According to HSE06, W2IrPt (P4/mmm) (remark: doubtful: it includes the strain energy of another functional's geometry) has an energy relative to the Pmm2 structure of 48.29 meV/atom.